{"formula": "asymmetric 56° (-1 1 -10)/(1 0 1) interface in a bicrystal of C11b WSi₂", "xc": "LAK + Landauer transport", "remark": "the same calculation in r2SCAN missed its lab check on pure metals' clean boundaries; a lower structure may exist; sensitive to the cell, as the crystal has few channels", "ASR (area-specific resistance) [fΩ m²]": 15.2, "average reflection probability R for electrons incident from the (-1 1 -10) grain [%]": 68.3, "average reflection probability R for electrons incident from the (1 0 1) grain [%]": 68.0, "ballistic Landauer conductance per unit area [×10¹⁵ S/m²]": 0.04480}
{"formula": "Σ51 (551)[1-10] symmetric tilt grain boundary in CsCl-type RuAl", "xc": "PBEsol + Landauer transport", "remark": "the same calculation in r2SCAN missed its lab check on pure metals' clean boundaries", "ASR (area-specific resistance) [fΩ m²]": 0.496, "electron reflection coefficient R (mean) [%]": 40.5, "ballistic Landauer conductance per unit area [×10¹⁵ S/m²]": 0.8158}
{"formula": "MnP-type NiSi(010)–H–MnP-type NiSi(010) junction with 7 H atoms per nm²", "case": "bottom-to-top order, close-packed directions parallel", "xc": "LAK + Landauer transport", "remark": "the same calculation in r2SCAN missed its lab check on sharp joins of pure metals; an idealized interface; a lower structure may exist", "ASR (area-specific resistance) [fΩ m²]": 0.429, "electron reflection coefficient R (mean) [%]": 19.2, "ballistic Landauer conductance per unit area [×10¹⁵ S/m²]": 0.4477}
{"formula": "the hcp Ti(0001) / hcp Ru(0001) junction", "case": "listed from the bottom up, matched at 13:16 surface cells, strained by up to 1.1%, each crystal's close-packed rows turned from the last one's by 14°", "xc": "PBEsol + Landauer transport", "remark": "the same calculation in r2SCAN missed its lab check; an idealized interface; may not be converged", "ASR (area-specific resistance) [fΩ m²]": 1.62, "⟨R⟩ for electrons impinging from the bottom Ti lead [%]": 44.3, "R̄ (incident from top Ru) [%]": 77.8, "ballistic Landauer conductance per unit area [×10¹⁵ S/m²]": 0.3760}
{"formula": "Al-terminated θ-CuAl2(110) / about 10 Å of melt-quenched TiN / Al-terminated θ-CuAl2(110) junction", "case": "lowest-E of 3 small models, layers in order from the bottom up, parallel close-packed rows", "xc": "r2SCAN + Landauer transport", "remark": "this method missed its lab check on sharp joins of pure metals; a learned potential made the glass", "ASR (area-specific resistance) [fΩ m²]": 5.02, "electron reflection coefficient R (mean) [%]": 81.7, "ballistic Landauer conductance per unit area [×10¹⁵ S/m²]": 0.1626}
{"formula": "Σ3 (11-1)/(-1-15)[1-10] asymmetric tilt grain boundary in fluorite NiSi2", "xc": "r2SCAN + Landauer transport", "remark": "this method missed its lab check on pure metals' clean boundaries", "ASR (area-specific resistance) [fΩ m²]": 3.09, "average reflection probability R for electrons incident from the (11-1) grain [%]": 64.5, "average reflection probability R for electrons incident from the (-1-15) grain [%]": 61.3, "ballistic Landauer conductance per unit area [×10¹⁵ S/m²]": 0.2033}
{"formula": "hcp Ru(0001) / L12 Al3Li(111) junction", "case": "listed bottom to top, 4:1 surface-cell match, strain ≤ 2.3%, close-packed rows parallel", "xc": "LAK + Landauer transport", "remark": "the same calculation in r2SCAN missed its lab check on sharp joins of pure metals; an idealized interface", "ASR (area-specific resistance) [fΩ m²]": 1.47, "⟨R⟩ for electrons impinging from the bottom Ru lead [%]": 74.1, "mean R for electrons entering the interface from the upper Al₃Li [%]": 53.1, "ballistic Landauer conductance per unit area [×10¹⁵ S/m²]": 0.4328}
{"formula": "Σ43 (761)[-111] symmetric tilt grain boundary in bcc Nb", "xc": "r2SCAN + Landauer transport", "remark": "this method missed its lab check", "ASR (area-specific resistance) [fΩ m²]": 0.466, "electron reflection coefficient R (mean) [%]": 46.5, "ballistic Landauer conductance per unit area [×10¹⁵ S/m²]": 0.9999}
{"formula": "bcc W(110)/B (3.5 atoms/nm²)/bcc W(110) interface", "case": "bottom-to-top order, close-packed directions parallel", "xc": "LAK + Landauer transport", "remark": "the same calculation in r2SCAN missed its lab check on sharp joins of pure metals; an idealized interface", "ASR (area-specific resistance) [fΩ m²]": 0.548, "electron reflection coefficient R (mean) [%]": 27.7, "ballistic Landauer conductance per unit area [×10¹⁵ S/m²]": 0.5057}
{"formula": "asymmetric 44.4° grain boundary (1 -11 5)/(-1 -1 1) (Σ21) in fluorite PtAl2", "xc": "PBEsol + Landauer transport", "remark": "the same calculation in r2SCAN missed its lab check on pure metals' clean boundaries", "ASR (area-specific resistance) [fΩ m²]": 0.968, "average reflection probability R for electrons incident from the (1 -11 5) grain [%]": 46.9, "average reflection probability R for electrons incident from the (-1 -1 1) grain [%]": 47.5, "ballistic Landauer conductance per unit area [×10¹⁵ S/m²]": 0.4878}
{"formula": "bcc Mo(110) / Pnma Rh2Si(010) junction", "case": "stack given from the bottom upwards, 6:1 matched surface cells, coherency strain up to 2.4%, azimuthal misorientation 5° between successive crystals' close-packed rows", "xc": "r2SCAN + Landauer transport", "remark": "this method missed its lab check on sharp joins of pure metals; an idealized interface", "ASR (area-specific resistance) [fΩ m²]": 2.60, "⟨R⟩ for electrons impinging from the bottom Mo lead [%]": 79.2, "mean R for electrons entering the interface from the upper Rh₂Si [%]": 49.4, "ballistic Landauer conductance per unit area [×10¹⁵ S/m²]": 0.2470}
{"formula": "Σ5 (430)/(100)[001] asymmetric tilt grain boundary in CsCl-type RhAl", "xc": "r2SCAN + Landauer transport", "remark": "this method missed its lab check on pure metals' clean boundaries", "ASR (area-specific resistance) [fΩ m²]": 4.06, "average reflection probability R for electrons incident from the (430) grain [%]": 62.2, "average reflection probability R for electrons incident from the (100) grain [%]": 66.5, "ballistic Landauer conductance per unit area [×10¹⁵ S/m²]": 0.1583}
{"formula": "bcc molybdenum (11-1)/(-1-15) grain boundary (Σ3, asymmetric tilt about [1-10])", "xc": "r2SCAN + Landauer transport", "remark": "this method missed its lab check", "ASR (area-specific resistance) [fΩ m²]": 0.754, "average reflection probability R for electrons incident from the (11-1) grain [%]": 47.5, "average reflection probability R for electrons incident from the (-1-15) grain [%]": 48.5, "ballistic Landauer conductance per unit area [×10¹⁵ S/m²]": 0.6364}
{"formula": "the Σ65 (810)[001] symmetric tilt grain boundary in fcc Ir", "xc": "r2SCAN + Landauer transport", "remark": "this method missed its lab check; may not be converged", "ASR (area-specific resistance) [fΩ m²]": 0.415, "electron reflection coefficient R (mean) [%]": 45.7, "ballistic Landauer conductance per unit area [×10¹⁵ S/m²]": 1.102}
{"formula": "Mo(110)–Ir(111) contact (bcc Mo, fcc Ir)", "case": "stack given from the bottom upwards, 14:15 matched surface cells, coherency strain up to 1.1%, azimuthal misorientation 11° between successive crystals' close-packed rows", "xc": "PBEsol + SOC + Landauer transport", "remark": "the same calculation in r2SCAN missed its lab check; an idealized interface", "ASR (area-specific resistance) [fΩ m²]": 0.955, "⟨R⟩ for electrons impinging from the bottom Mo lead [%]": 49.0, "R̄ (incident from top Ir) [%]": 66.4, "ballistic Landauer conductance per unit area [×10¹⁵ S/m²]": 0.6045}
{"formula": "the bcc W(110) / 7 atomic planes of N-terminated rock-salt TiN(111) / fcc Cu(111) junction", "case": "listed from the bottom up, matched at 10:9:12 surface cells, strained by up to 2.2%, each crystal's close-packed rows turned from the last one's by 0° then 29°", "xc": "r2SCAN + Landauer transport", "remark": "this method missed its lab check on sharp joins of pure metals; an idealized interface", "ASR (area-specific resistance) [fΩ m²]": 11.1, "⟨R⟩ for electrons impinging from the bottom W lead [%]": 90.2, "R̄ (incident from top Cu) [%]": 92.6, "ballistic Landauer conductance per unit area [×10¹⁵ S/m²]": 0.08229}
{"formula": "(102)[010] symmetric tilt grain boundary in θ-CuAl2", "xc": "PBEsol + Landauer transport", "remark": "the same calculation in r2SCAN missed its lab check on pure metals' clean boundaries; may include another fault beside the boundary", "ASR (area-specific resistance) [fΩ m²]": 0.738, "electron reflection coefficient R (mean) [%]": 44.2, "ballistic Landauer conductance per unit area [×10¹⁵ S/m²]": 0.5984}
{"formula": "(22-1)/(001) asymmetric tilt interface between two fcc Rh grains in the Σ3 misorientation about [1-10]", "xc": "PBEsol + Landauer transport", "remark": "the same calculation in r2SCAN missed its lab check", "ASR (area-specific resistance) [fΩ m²]": 0.340, "average reflection probability R for electrons incident from the (22-1) grain [%]": 42.4, "average reflection probability R for electrons incident from the (001) grain [%]": 45.4, "ballistic Landauer conductance per unit area [×10¹⁵ S/m²]": 1.292}
{"formula": "contact between the (110) face of body-centered cubic tungsten and the (001) face of CoSi in the B20 structure", "case": "stack given from the bottom upwards, 8:3 matched surface cells, coherency strain up to 1.9%, azimuthal misorientation 10° between successive crystals' close-packed rows", "xc": "PBEsol + Landauer transport", "remark": "the same calculation in r2SCAN missed its lab check on sharp joins of pure metals; an idealized interface; sensitive to the cell, as the crystal has few channels; its magnetic state is unsure", "ASR (area-specific resistance) [fΩ m²]": 21.3, "⟨R⟩ for electrons impinging from the bottom W lead [%]": 96.0, "mean R for electrons entering the interface from the upper CoSi [%]": 52.6, "ballistic Landauer conductance per unit area [×10¹⁵ S/m²]": 0.03490}
{"formula": "interface between two B20 CoSi(001) slabs with 7.8 interfacial F atoms per nm²", "case": "bottom-to-top order, close-packed directions parallel", "xc": "LDA + Landauer transport", "remark": "the same calculation in r2SCAN missed its lab check on sharp joins of pure metals; an idealized interface; sensitive to the cell, as the crystal has few channels; its magnetic state is unsure", "ASR (area-specific resistance) [fΩ m²]": 50.6, "electron reflection coefficient R (mean) [%]": 79.8, "ballistic Landauer conductance per unit area [×10¹⁵ S/m²]": 0.01577}
{"formula": "the bcc W(110) / 4 atomic planes of bcc Ta(110) / bcc W(110) junction", "case": "listed from the bottom up, strained by up to 2.7%, close-packed rows parallel", "xc": "r2SCAN + Landauer transport", "remark": "this method missed its lab check on sharp joins of pure metals; an idealized interface", "ASR (area-specific resistance) [fΩ m²]": 1.24, "electron reflection coefficient R (mean) [%]": 49.3, "ballistic Landauer conductance per unit area [×10¹⁵ S/m²]": 0.3965}
{"formula": "Σ51 (117)[1-10] symmetric tilt grain boundary in fcc Au", "xc": "PBEsol + SOC + Landauer transport", "remark": "the same calculation in r2SCAN missed its lab check", "ASR (area-specific resistance) [fΩ m²]": 0.187, "electron reflection coefficient R (mean) [%]": 14.0, "ballistic Landauer conductance per unit area [×10¹⁵ S/m²]": 0.7525}
{"formula": "Ru(0001)/O/Ru(0001) sandwich (hcp Ru, 7 O atoms per nm²)", "case": "bottom-to-top order, close-packed directions parallel", "xc": "r2SCAN + Landauer transport", "remark": "this method missed its lab check on sharp joins of pure metals; an idealized interface; a lower structure may exist", "ASR (area-specific resistance) [fΩ m²]": 0.438, "electron reflection coefficient R (mean) [%]": 42.7, "ballistic Landauer conductance per unit area [×10¹⁵ S/m²]": 0.9730}
{"formula": "Σ43 (761)[-111] symmetric tilt grain boundary in bcc Ta", "xc": "LAK + Landauer transport", "remark": "the same calculation in r2SCAN missed its lab check; may depend on the cell's size", "ASR (area-specific resistance) [fΩ m²]": 0.538, "electron reflection coefficient R (mean) [%]": 46.8, "ballistic Landauer conductance per unit area [×10¹⁵ S/m²]": 0.8686}